Mg2AlSi2N5 (Cm), no spin; DFT-r2SCAN; density: 3.17 g/cm³; cohesive energy: 5.42 eV/atom
BeO4S (P3121); DFT-PBE; energy of formation: -1.79 eV per atom [experiment: BeO4S (α, I-4): formation enthalpy = -288.05 kcal/mol (298 K)]
MnO6RhSr2 (Cmc21); DFT-r2SCAN; net moment: 0.20 μB per atom
Au2InLa (Cmcm); DFT-PBE; net moment: 0.00 μB per atom